PBEsol run on a 5-atom Co cluster on β-Si3N4(10-10) with 4.5 NH2 and 4.5 NH per nm², unreacted with the surface (remark: the same calculation in r2SCAN+rVV10 missed its lab check; may include a change of the surface itself; rests on an intact structure that is metastable against reacting with the surface; the flat form isn't level) finished: energy change on going from the flat-lying to the heaped or upright form = -1.40 eV